Compound & Case & Method & Longest O-H bond length within the adsorbate [Å] \\
\hline
H2O adsorbate on RuSi(110) in the CsCl structure, terminated by both Ru and Si, carrying 14.4 preadsorbed Si per nm² & slab cell with a surface area of 0.97 nm² & rev-vdW-DF2 & 0.98 \\